First-principles data

Calculations on cubic BaSrZrTiO6 [F-43m] with GLLB-SC yield an electron effective mass of 0.80 m_e.
With DFT-r2SCAN, we obtain for tetragonal Ce2ZnNiN [P4/mmm] an elastic stiffness constant C33 of 158.9 GPa, an elastic stiffness constant C44 of 42.28 GPa, a Poisson's ratio νH in the Hill approximation of 0.303, a speed of sound (longitudinal, polycrystalline) of 4.604 km/s, a polycrystalline transverse sound velocity of 2.449 km/s and a Debye temperature (elastic) of 309.1 K.